Calculated properties

K2B2S7 (P-1, No. 2), Ba-for-K substitution, 1/8 substitution | r²SCAN | ΔE_sub -1.0 eV